## Sc2STe2 (#166), biaxial ε∥ = +0.8%, (0001) plane
r²SCAN+rVV10 results
total energy per atom referenced to zero strain: 0.976 meV atom⁻¹
mean biaxial stress (tension positive): 0.838 GPa

## CoNiPd2 (#187)
PBEsol results
atomic volume: 12.8 Å³ per atom

## NaH2PO4 (#43)
HSE06 results
mass per unit volume: 2.443 g/cm^3
average nearest-neighbor distance: 1.392 Å
cell length a: 10.03 Å
cell length b: 10.13 Å
unit cell dimension c: 6.415 Å
average distance from the Na site to its 8 nearest neighbors: 2.616 Å
measured: NaH2PO4 (P21/c): density 2.36 g/cm³

## Hf3ZrP4 (P3m1)
LDA results
remark: doubtful: it includes the strain energy of another functional's geometry
E_form: -1.42 eV/atom

## C6H22Br4N2Sn (#2), pressurized to 4 GPa
vdW-DF-cx results
me*: 1.21 mₑ

## Cd4Te3Se (#215), biaxial ε∥ = +1.6%, (001) plane
PBEsol results
atomic volume: 32.6 Å³ per atom

## SnGeSi4N8 (Pm), -1% uniaxial strain along [100]
mBJ results
remark: doubtful
harmonic average of the effective mass of holes over crystal directions: 1.727 mₑ

## HfPdFeGa (I-4m2), +2.4% shear strain between [001] and [110]
r2SCAN results
total magnetic moment per atom: 0.00 Bohr magnetons per atom

## Sc4GaC2Bi (#187), cell parameters taken from Sc4GaC2Sb
r²SCAN+rVV10 results
mean density of states in a window of roughly ±0.2 eV centred on EF: 0.256 states/eV per atom

## CoCu2Al4 (#166)
AM05 results
remark: doubtful: it includes the strain energy of another functional's geometry
E_form: -0.14 eV/atom

## CrCo3 (#221)
r2SCAN results
elastic stiffness constant C44: 208.0 GPa
Poisson's ratio from the Hill-averaged bulk and shear moduli: 0.262
longitudinal wave velocity of the polycrystalline aggregate: 7.416 km s⁻¹
vt (polycrystal): 4.212 km s⁻¹
ΘD (elastic): 643.2 K

## Nb5Pt2 (#139)
LDA results
mean density of states in a window of roughly ±0.2 eV centred on EF: 0.942 states/eV per atom

## Y3Au (#63)
r2SCAN results
theoretical energy gap: 0.00 eV

## BaV5O8 (#83), cell parameters taken from BaNb5O8
r²SCAN-L results
mean density of states in a window of roughly ±0.4 eV centred on EF: 0.354 states/eV per atom

## Cd2Hg2SeTe3 (#156)
HSE06 results
E_form: -0.43 eV/atom

## Al3BNP3 (#8), (010) in-plane biaxial strain of +2%, no out-of-plane cell relaxation
mBEEF results
threshold energy for strong absorption (10 per micrometer): 2.872 eV
reflectance at 589 nm: 26.93 %
refractive index at 589 nm: 3.152
589 nm extinction coefficient: 0.120
refractive index at 193 nm: 2.171
193 nm extinction coefficient: 2.615

## Ta4Ni (#87)
HSEsol results
mean density of states in a window of roughly ±0.2 eV centred on EF: 0.800 states/eV per atom

## CsV2S2O (#123)
HSE06 results
E_form: -1.86 eV/atom

## Mg2CdY3Cu3 (#38), biaxial ε∥ = -1.5%, (001) plane
r2SCAN results
longest Y–X distance (X = first-shell neighbor): 3.356 Å
lattice strain Δd/d0 of the (001) planes: 1.515 %

## HfAuNi4 (#216)
PBEsol results
mean density of states in a window of roughly ±0.2 eV centred on EF: 0.632 states/eV per atom

## Mo2Co3Al (P63/mmc)
PET-OMat-S (machine-learned potential) results
atomic volume: 12.4 Å³ per atom

## Sc2FeAlC (P4/mmm), at 6 GPa
HSE06 results
mean density of states in a window of roughly ±0.2 eV centred on EF: 0.313 states/eV per atom

## Cu2ZnSiSe4 (Pmn21)
r2SCAN results
median optical transition energy: 5.097 eV

## NiCuAl2 (#44), (001) in-plane biaxial strain of +3%, no out-of-plane cell relaxation
PBEsol results
mean density of states in a window of roughly ±0.2 eV centred on EF: 0.395 states/eV per atom
average Fermi velocity: 6.620 10⁵ m/s
total energy per atom referenced to zero strain: 22.27 meV atom⁻¹
mean biaxial stress (tension positive): 8.833 GPa